We ran DFT (r2SCAN) on amorphous SiOxNy (O:N = 83:17) (remark: a learned potential made the glass) and found that its static relative permittivity is 4.42. When amorphous Ga0.42Ge0.3W0.2In0.08O1.95 is calculated with DFT (r2SCAN) (remark: a learned potential made the glass), the static relative permittivity is 8.53. When amorphous Ta80Bi20 oxide is calculated with r²SCAN with HSE06's shift (remark: a learned potential made the glass), the theoretical Tauc gap is 4.27 eV and the index of refraction at 633 nm is 2.171. When amorphous Si0.49Al0.34Ca0.17O1.66 is calculated with r²SCAN with HSE06's shift (remark: a learned potential made the glass), the theoretical Tauc gap is 6.57 eV and the index of refraction at 633 nm is 1.572. We ran r²SCAN+rVV10 on amorphous La0.5Ti0.31Ta0.19O1.845 (remark: a learned potential made the glass) and found that its ρ is 6.178 g/cm3, its Young's modulus (Y) is 96.6 GPa, its mean coordination of the cations is 6.65, its mean bond length is 2.279 Å and its energy of formation from the elements is -3.55 eV per atom. We ran DFT (r2SCAN) on amorphous SiBBaOxNy (Si:B:Ba = 67:19:14, O:N = 42:58) (remark: a learned potential made the glass) and found that its static relative permittivity is 8.01. We ran DFT (r2SCAN) on amorphous S22Sb26Se52 (remark: a learned potential made the glass) and found that its static relative permittivity is 19.0. We ran r²SCAN+rVV10 on amorphous Si68B17La15 oxynitride with 60% N (remark: a learned potential made the glass) and found that its ρ is 3.435 g/cm3, its Young's modulus (Y) is 128 GPa, its mean coordination of the cations is 4.27, its mean bond length is 1.897 Å and its energy of formation from the elements is -1.85 eV per atom. We ran DFT (r2SCAN) on amorphous La0.51Nb0.49O1.99 (remark: a learned potential made the glass) and found that its static relative permittivity is 24.1. When amorphous As30Sb8Se20Te42 is calculated with r²SCAN with HSE06's shift (remark: a learned potential made the glass; this method failed a lab check: Tauc gap, between like materials), the theoretical Tauc gap is 0.935 eV. We ran r²SCAN with HSE06's shift on amorphous Zn0.69In0.31O1.155 (remark: a learned potential made the glass) and found that its index of refraction at 633 nm is 2.168. We ran r²SCAN+rVV10 on amorphous Se94Si6 (remark: a learned potential made the glass) and found that its ρ is 4.059 g/cm3, its Young's modulus (Y) is 12.2 GPa, its average number of nearest neighbors per atom is 2.11, its mean bond length is 2.343 Å and its energy of formation from the elements is 0.00618 eV per atom. We ran DFT (r2SCAN) on amorphous P11Se62S27 (remark: a learned potential made the glass) and found that its static relative permittivity is 7.38. When amorphous As50Sb12P8Te30 is calculated with r²SCAN with HSE06's shift (remark: a learned potential made the glass; this method failed a lab check: Tauc gap, between like materials), the theoretical Tauc gap is 0.436 eV. When amorphous Si0.54La0.2Ti0.2Sr0.06O1.84 is calculated with r²SCAN+rVV10 (remark: a learned potential made the glass), the ρ is 3.733 g/cm3, the Young's modulus (Y) is 81.4 GPa, the mean coordination of the cations is 5.16, the mean bond length is 2.037 Å and the energy of formation from the elements is -3.24 eV per atom. When amorphous La0.5Al0.35Si0.15O1.575 is calculated with hybrid DFT (HSE06) (remark: a learned potential made the glass), the theoretical Eg (with band tails) is 5.31 eV.